First-principles data

## Sc2Ga3AlN6 [Cmmm], (010) surface, 6.4 Å film
sX-LDA results
computed energy gap: 0.7 eV

## cesium vanadium fluoride (CsVF3) [Pm-3m, cubic], neutral H_i defect, calculated in a cell of 30 atoms
r²SCAN results
largest displacement of a host atom: 0.483 Å

## Co2Pd3Ni4 [C2/m]
HSE12 results
magnetization M: 1.0 μB/atom

## Mo-Ir-Co compound MoIrCo2 [P4/mmm, tetragonal]
PBEsol+DMFT results
maximum dynamically screened moment of a d shell in the paramagnetic state: 0.322 Bohr magnetons
largest unscreened (instantaneous) d-shell local moment: 1.761 Bohr magnetons

## lithium aluminum sulfide (Li5AlS4) [P21/m, monoclinic], neutral V_S defect (site 2 of 3), 40-atom cell, chemical potentials of the pure elements
r²SCAN results
defect formation energy: 4.2 eV

## tetradymite-type Sb2SeTe2, Pb_Sb defect, substitution level 1/14
r2SCAN+D3(BJ) results
lattice parameter along the a axis: 4.193 Å
c-axis length: 30.62 Å
mean dopant–neighbour distance over the 6 closest atoms: 3.107 Å
atomic volume change ΔΩ/Ω0: -0.043 %

## Ta-Co-Ir-Al compound Ta4Co5IrAl6 [Fmm2, orthorhombic]
PET-OMat-S (machine-learned potential) results
S-wave velocity of the polycrystalline material: 2.364 km/s
Debye temperature ΘD from the average sound velocity: 327.1 K

## Ti-Zn-Ga compound Ti5Zn2Ga5 [C2/m, monoclinic], neutral V_Ti defect (next to 6 Ga, 2 Ti and 4 Zn), calculated in a cell of 36 atoms
optPBE-vdW results
electronic density of states near the Fermi level (within about 0.4 eV): 0.670 states/eV per atom